DFT results

vdW-DF-cx run on Pd3AuSn (C2/c) finished: density of states within about 0.2 eV of the Fermi energy = 0.414 states/eV per atom
r2SCAN meta-GGA run on LaAlSi2(11-20) surface (P-3m1, no. 164), thickness t = 4.2 Å finished: density of states within about 0.2 eV of the Fermi energy = 0.462 states/eV per atom
DFT-LDA run on YRh2Ga2 (P4/nmm), (100) surface, 6.3 Å film finished: density of states within about 0.2 eV of the Fermi energy = 0.492 states/eV per atom
HSE12 run on Nb2W8Mo(100) surface (C2/m, no. 12), thickness t = 15.6 Å finished: density of states within about 0.2 eV of the Fermi energy = 0.404 states/eV per atom
r2SCAN meta-GGA run on Mg3Pd2In(110) surface (P4/mmm, no. 123), thickness t = 4.4 Å finished: density of states within about 0.2 eV of the Fermi energy = 0.579 states/eV per atom
GGA-PBEsol run on LaRuIrB2 (I-4m2) finished: density of states within about 0.2 eV of the Fermi energy = 0.266 states/eV per atom, G_VRH = 79.28 GPa, polycrystalline Young's modulus (Hill) = 199.0 GPa, elastic modulus C11 = 336.2 GPa, elastic modulus C12 = 114.0 GPa, elastic modulus C13 = 55.99 GPa
r2SCAN meta-GGA run on MnAl (P4/mmm, no. 123) finished: density of states within about 0.2 eV of the Fermi energy = 0.477 states/eV per atom, avg. Fermi velocity vF = 5.040 10⁵ m/s, spin polarization near EF = -45.39 %, largest local magnetic moment (spin contribution) = 2.633 μB [observed: MnAl (τ, P4/mmm): ordered moment 1.94 μB (for Mn)]
HSE06 hybrid DFT run on RhPt2Zn(100) surface (I4/mmm, no. 139), thickness t = 3.8 Å finished: density of states within about 0.2 eV of the Fermi energy = 0.421 states/eV per atom, spin polarization near EF = -29.10 %, largest local magnetic moment (spin contribution) = 0.854 μB